Sn$_{2}$CuCoY$_{2}$ (P2$_{1}$/m) | r2SCAN | spontaneous volume magnetostriction ω$_{s}$ relative to the non-magnetic state: 2.53 % | degree of lattice deformation between the magnetic and nonmagnetic structures: 0.93 %